Simulation summary

Within r2SCAN+rVV10, O3 adsorbed on the clean GaAs(110) surface (coverage 0.74 × 10¹⁴ cm⁻², molecular state) (remark: at best metastable, as a reacted form is lower in r2SCAN+rVV10; a bond of the surface opens) is found to have a d_min(O_ads-Ga_surf) of 1.93 Å, a d_min(O_ads-As_surf) of 1.90 Å and a largest change in O-O bond length on adsorption of 0.245 Å.
methyl alcohol adsorbed on a bare (110)-oriented In0.5Ga0.5As substrate (coverage 0.69 × 10¹⁴ cm⁻², molecular state) was studied in r2SCAN+rVV10 (remark: the alloy is an ordered stand-in), where its d_min(O_ads-Ga_surf) equals 2.10 Å, its largest-magnitude change in C-O bond length on adsorption (signed) equals 0.023 Å, its largest-magnitude change in O-H bond length on adsorption (signed) equals 0.020 Å and its largest-magnitude change in C-H bond length on adsorption (signed) equals -0.006 Å.